Calculated properties

Calculations on WTaC2 (Imm2, No. 44) (on the lattice of TaWN2) with hybrid DFT (HSE06) yield a density of states within about 0.2 eV of the Fermi level of 0.504 states/eV per atom.
With optB88-vdW, we obtain for Mo5Ta3 (Imm2, No. 44) a density of states within about 0.2 eV of the Fermi level of 0.499 states/eV per atom.
With SCAN, we obtain for BaPd2Sb2 (I4/mmm) (+1.2% uniaxial strain along [100]) a density of states within about 0.2 eV of the Fermi level of 0.404 states/eV per atom.
With r2SCAN+rVV10, we obtain for Hf3SbN (Pm-3m) a density of states within about 0.2 eV of the Fermi level of 1.257 states/eV per atom.
Calculations on TiZr2Ge2 (P4/mbm, No. 127) with DFT (PBEsol) yield a density of states within about 0.2 eV of the Fermi level of 1.007 states/eV per atom.
With DFT (PBEsol), we obtain for SnPdSc (P-62m, No. 189) (+2% uniaxial strain along [0001], other dimensions held) a density of states within about 0.2 eV of the Fermi level of 0.348 states/eV per atom, an energy relative to the unstrained cell of 2.729 meV/atom and a uniaxial stress, positive in tension of 2.476 GPa.
Calculations on inverse Heusler Mn2CoGe (F-43m) (-2.25% biaxial strain in the (001) plane) with DFT (r2SCAN) (remark: doubtful: the run may have ended in a false, metastable or unconverged electronic or spin state) yield a density of states within about 0.2 eV of the Fermi level of 0.481 states/eV per atom, a mean Fermi velocity of 4.170 10⁵ m/s, a spin polarisation near the Fermi level of -21.87 %, a largest spin moment on one atom of 3.805 μB, an orbital moment of the most magnetic element of 0.012 μB and an energy relative to the unstrained cell of 0.612 meV/atom.
With LDA (VWN), we obtain for GaPdRhTi (F-43m, No. 216) (on the lattice of MnRhPdGa) a density of states within about 0.2 eV of the Fermi level of 0.879 states/eV per atom and a mean Fermi velocity of 2.648 10⁵ m/s.
Calculations on AgAu6Fe2 (C2/m, No. 12) with mBEEF yield a density of states within about 0.2 eV of the Fermi level of 0.517 states/eV per atom, a spin polarisation near the Fermi level of -51.43 % and a largest spin moment on one atom of 3.341 μB.
With DFT (r2SCAN), we obtain for MnCuS2 (R-3m) (on the lattice of MnPdS2) (remark: doubtful: it relaxed to a cell whose proportions differ from the given one's by over 8%) a density of states within about 0.2 eV of the Fermi level of 0.364 states/eV per atom, a mean Fermi velocity of 2.845 10⁵ m/s, a spin polarisation near the Fermi level of 99.30 % and a largest spin moment on one atom of 3.861 μB.
Calculations on Al4Ga3LiCa2 (P-4m2, No. 115) with mBEEF yield a density of states within about 0.2 eV of the Fermi level of 0.215 states/eV per atom.
Calculations on Pd2S3 (R-3m, No. 166) with LAK yield a density of states within about 0.2 eV of the Fermi level of 0.545 states/eV per atom.
Calculations on CoSmGe (P4/nmm, No. 129) with DFT (PBEsol) yield a density of states within about 0.2 eV of the Fermi level of 3.413 states/eV per atom, a spin polarisation near the Fermi level of 79.08 % and a largest spin moment on one atom of 5.628 μB.
With DFT (r2SCAN), we obtain for PdPtCoSi3 (P4mm, No. 99) (at 5 GPa) a density of states within about 0.2 eV of the Fermi level of 0.454 states/eV per atom.
Calculations on SrMgPd2Zn (I-4m2) with r2SCAN+SOC yield a density of states within about 0.2 eV of the Fermi level of 0.347 states/eV per atom.
Calculations on ZnPd4La (F-43m, No. 216) with SCAN yield a density of states within about 0.2 eV of the Fermi level of 0.382 states/eV per atom.
Calculations on Ta2Ti2Cu3 (P3m1) with DFT (r2SCAN) yield a density of states within about 0.2 eV of the Fermi level of 1.028 states/eV per atom.
Calculations on AlAg3Pd4 (I4/mmm, No. 139) (on the lattice of Pd4Zn3Al) with DFT (PBEsol) yield a density of states within about 0.2 eV of the Fermi level of 0.235 states/eV per atom.
With LDA (VWN), we obtain for Heusler AlPt2Sc a density of states within about 0.2 eV of the Fermi level of 0.451 states/eV per atom and a mean Fermi velocity of 7.235 10⁵ m/s.
With MS1, we obtain for Zr4Si2CN (P-3m1, No. 164) (on the lattice of Ti4Si2CN) a density of states within about 0.2 eV of the Fermi level of 0.293 states/eV per atom.
Calculations on SnTi8 (I4/mmm, No. 139) with hybrid DFT (HSE06) yield a density of states within about 0.2 eV of the Fermi level of 0.691 states/eV per atom.
Calculations on Sb3Te4 (R-3m, No. 166) (at 4.5 GPa) with HSE06+D3(BJ) yield a density of states within about 0.2 eV of the Fermi level of 0.386 states/eV per atom.
With DFT (r2SCAN), we obtain for TaHf2Se3Te3 (P3m1, No. 156) a density of states within about 0.2 eV of the Fermi level of 0.397 states/eV per atom.
Calculations on InPd4Mn3 (I4/mmm, No. 139) (at 8 GPa) with DFT (LDA) (remark: not the ground state) yield a density of states within about 0.2 eV of the Fermi level of 0.595 states/eV per atom, a spin polarisation near the Fermi level of -48.87 % and a largest spin moment on one atom of 3.565 μB.
Calculations on Bi-IV (+3% uniaxial strain along [001]) with DFT (PBEsol) (remark: doubtful) yield a density of states within about 0.2 eV of the Fermi level of 0.587 states/eV per atom and an energy relative to the unstrained cell of 4.630 meV/atom.
With DFT (r2SCAN), we obtain for TiNi austenite a density of states within about 0.2 eV of the Fermi level of 1.266 states/eV per atom and a mean Fermi velocity of 3.588 10⁵ m/s.
Calculations on RuSc6Se2 (P-62m, No. 189) with mBEEF yield a density of states within about 0.2 eV of the Fermi level of 0.945 states/eV per atom.
Calculations on Al2Pd5Lu (I4/mmm, No. 139) with DFT (PBEsol) yield a density of states within about 0.2 eV of the Fermi level of 0.250 states/eV per atom.
With DFT (PBEsol), we obtain for Zn5RuSc (P4/mmm, No. 123) a density of states within about 0.2 eV of the Fermi level of 0.599 states/eV per atom, a shear modulus (Hill average) of 27.32 GPa, a Young's modulus (Hill average) of 74.88 GPa, an elastic constant C11 of 163.0 GPa, an elastic constant C12 of 34.62 GPa and an elastic constant C13 of 88.98 GPa.
Calculations on NbMo3Co3 (P-6m2) (-2.25% uniaxial strain along [11-20], other dimensions held) with HSEsol yield a density of states within about 0.2 eV of the Fermi level of 0.593 states/eV per atom.
With optB88-vdW, we obtain for PdLaGeN (P4/nmm, No. 129) a density of states within about 0.2 eV of the Fermi level of 0.421 states/eV per atom.
With MGGAC, we obtain for PbGe3 (P-4m2, No. 115) (-1% biaxial strain in the (110) plane) a density of states within about 0.2 eV of the Fermi level of 0.016 states/eV per atom.